orthorhombic LiSi2P3 in Imm2, shear strain of +1.5% between the [001] and [100] directions
functional: HSE06
computed electronic band gap: 0.77 eV

rhombohedral LiNO3 in R-3c
functional: vdW-DF2
E_f: -1.03 eV/atom
experiment: formation enthalpy = -483.1 kJ/mol (298 K)